At the PBE+D3+SOC level, trigonal Te shows a lowest optical phonon at the zone centre (negative if imaginary) of 86.47 cm⁻¹.

At the DFT-LDA level, Ga3P2As [P3m1] shows a lowest optical phonon at the zone centre (negative if imaginary) of 61.82 cm⁻¹.

According to GFN1-xTB (tight binding), In4SbP3 [P-43m] (+0.8% biaxial strain in the (001) plane) has a lowest optical phonon at the zone centre (negative if imaginary) of 25.03 cm⁻¹.

At the GGA-PBE level, ordered Sn$_{0.125}$Si$_{0.875}$ [P$\bar{4}$3m, No. 215] (+1% equibiaxial strain in (001), other strain components zero) shows a lowest optical phonon at the zone centre (negative if imaginary) of 100.3 cm⁻¹.

According to GGA-PBE, CdSiN$_2$ [P3m1, No. 156] (constrained to the ZnSiN$_2$ lattice) has a lowest optical phonon at the zone centre (negative if imaginary) of 59.60 cm⁻¹.

According to PET-MAD-S 1.6 (machine-learned potential), PbHgCu$_2$Te$_4$ [I$\bar{4}$2m, No. 121] has a lowest optical phonon at the zone centre (negative if imaginary) of 36.61 cm⁻¹.

According to MACE-MPA-0 (machine-learned potential), Zn$_2$SnMgO$_4$ [Cm, No. 8] has a lowest optical phonon at the zone centre (negative if imaginary) of 46.58 cm⁻¹.

At the GGA-PBEsol level, Zn$_2$CdO$_3$ [I$\bar{4}$m2, No. 119] (-0.75% (001) biaxial strain) shows a lowest optical phonon at the zone centre (negative if imaginary) of 73.17 cm⁻¹.

At the GGA-PBEsol level, AlGaInP$_3$ [P3m1, No. 156] (+2% equibiaxial strain in (0001), other strain components zero) shows a lowest optical phonon at the zone centre (negative if imaginary) of 58.45 cm⁻¹.

At the EAM (force field) level, Al$_2$Mo [Fm$\bar{3}$m, No. 225] shows a lowest optical phonon at the zone centre (negative if imaginary) of 167.4 cm⁻¹.

At the GFN1-xTB (tight binding) level, ordered In$_{0.5}$Ga$_{0.5}$P [P3m1, No. 156] (-1.5% (0001) biaxial strain) shows a lowest optical phonon at the zone centre (negative if imaginary) of 39.26 cm⁻¹.

At the DFT-LDA level, Ge$_2$Ga$_2$O$_5$ [P$\bar{3}$m1, No. 164] shows a lowest optical phonon at the zone centre (negative if imaginary) of -164.2 cm⁻¹.

According to SevenNet-l3i5 (machine-learned potential), Ga$_4$PAs$_2$Sb [R3m, No. 160] has a lowest optical phonon at the zone centre (negative if imaginary) of 43.64 cm⁻¹.

At the MACE-MPA-0 (machine-learned potential) level, Cu$_7$InO$_4$ [C2/m, No. 12] shows a lowest optical phonon at the zone centre (negative if imaginary) of 36.91 cm⁻¹.

At the DFT-LDA level, SnSiGe2 [P3m1] (+3% biaxial strain in the (0001) plane, other dimensions held) shows a lowest optical phonon at the zone centre (negative if imaginary) of 50.27 cm⁻¹.

According to optB88-vdW, SnS2 [Ibam] has a lowest optical phonon at the zone centre (negative if imaginary) of 54.92 cm⁻¹.

According to GGA-PBEsol, SbTaO4 [Pmn21] has a lowest optical phonon at the zone centre (negative if imaginary) of 33.64 cm⁻¹, a mean electronic relative permittivity of 6.100 and a long-wavelength refractive index (mean over directions) of 2.470. In the lab, SbTaO4 (stibiotantalite, Pna21) shows a refractive index of 2.374 (at 589 nm, least principal value, natural mineral).

According to PET-MAD-S 1.6 (machine-learned potential), SiGe [R-3m] (+1% uniaxial strain along [11-20]) has a lowest optical phonon at the zone centre (negative if imaginary) of 90.91 cm⁻¹.

According to GGA-PBE, MgHgZn2O4 [P3m1] has a lowest optical phonon at the zone centre (negative if imaginary) of 26.59 cm⁻¹.

At the r²SCAN+rVV10 level, SnPtS4 [P-3m1] shows a lowest optical phonon at the zone centre (negative if imaginary) of 28.47 cm⁻¹.

At the MACE-MPA-0 (machine-learned potential) level, VTaN$_2$ [P$\bar{3}$m1, No. 164] shows a lowest optical phonon at the zone centre (negative if imaginary) of 109.8 cm⁻¹.

According to PET-OMat-S (machine-learned potential), PdRuSi$_4$ [P4/mmm, No. 123] has a lowest optical phonon at the zone centre (negative if imaginary) of 102.7 cm⁻¹.

According to rev-vdW-DF2, Al$_2$NP [P$\bar{6}$m2, No. 187] has a lowest optical phonon at the zone centre (negative if imaginary) of -269.6 cm⁻¹.

According to GGA-PBEsol, WZ InP (+2% (0001) biaxial strain) has a lowest optical phonon at the zone centre (negative if imaginary) of 51.18 cm⁻¹.

At the GFN1-xTB (tight binding) level, c-BN (+2% (001) biaxial strain) shows a lowest optical phonon at the zone centre (negative if imaginary) of 966.1 cm⁻¹.

At the PBE+D3(BJ) level, ZrTe$_2$ [P$\bar{3}$m1, No. 164] (+2.25% (0001) biaxial strain) shows a lowest optical phonon at the zone centre (negative if imaginary) of 101.1 cm⁻¹.

According to MACE-MPA-0+D3(BJ) (machine-learned potential), HfAl$_2$BaO$_6$ [Imm2, No. 44] has a lowest optical phonon at the zone centre (negative if imaginary) of -185.3 cm⁻¹.

According to PET-OMat-S (machine-learned potential), Ni$_2$Pd$_3$Co$_3$ [Pmm2, No. 25] has a lowest optical phonon at the zone centre (negative if imaginary) of 59.72 cm⁻¹.

At the PW91 level, a 2D sheet of ordered InTe$_{0.5}$Se$_{0.5}$ shows a lowest optical phonon at the zone centre (negative if imaginary) of 32.95 cm⁻¹.

According to MACE-MPA-0 (machine-learned potential), Ni$_4$Ti$_4$GeSi$_3$ [Pm, No. 6] has a lowest optical phonon at the zone centre (negative if imaginary) of 109.0 cm⁻¹.

At the GFN1-xTB (tight binding) level, ordered Ga$_{0.5}$Al$_{0.5}$As [P3m1, No. 156] (-1.6% (0001) biaxial strain) shows a lowest optical phonon at the zone centre (negative if imaginary) of 41.48 cm⁻¹.

According to MACE-MPA-0 (machine-learned potential), HfZr2CrN4 [P4mm] (remark: not the ground state) has a lowest optical phonon at the zone centre (negative if imaginary) of 91.76 cm⁻¹.